First-principles data

[r2SCAN] Rh8Fe (I4/mmm), at 4 GPa: net magnetic moment = 0.21 μB per atom
[r2SCAN] tetragonal MnNiSn4 (P4/mmm) (remark: not the ground state): net magnetic moment = 0.62 μB per atom
[PBEsol] tetragonal MgIrLi2 (P4/mmm) (remark: doubtful): lattice constant c = 4.142 Å
[PBEsol] monoclinic TlRbLi2TeSe (Pm), (001) plane strained biaxially by -1.5% (remark: doubtful): mean electron effective mass = 0.39 electron masses
[TASK] AgNa2AsS4 (Pmn21): mean electron effective mass = 1.55 electron masses
[r2SCAN] monoclinic In3Ga4P6As (Cm), -2.25% biaxial strain parallel to (100), zero out-of-plane strain: hole mass (harmonic mean over directions) = 0.218 m_e, energy relative to the unstrained cell = 14.41 meV/atom, mean in-plane stress, positive in tension = -4.601 GPa
[PBEsol] La2InTe (R-3m), R-3m order: density of states within about 0.4 eV of the Fermi level = 0.645 states/eV per atom
[HSE06] rhombohedral TiSiC2 (R3m) (remark: doubtful: it includes the strain energy of another functional's geometry): formation energy = -0.17 eV per atom